DFT results

Mg2Zn5O7 (R3m), neutral Zn vacancy (site 3 of 5), 42-atom cell / PBE+D3 / M_tot per cell: 1.978 Bohr magnetons / largest single-site spin moment (m_max): 0.355 Bohr magnetons
SnSi4C5 (P3m1), neutral Sn vacancy, 40-atom cell / RPBE (remark: doubtful: the moment doesn't fit the electron count, so bands are partly filled on this k-mesh) / M_tot per cell: 1.125 Bohr magnetons / largest single-site spin moment (m_max): 0.562 Bohr magnetons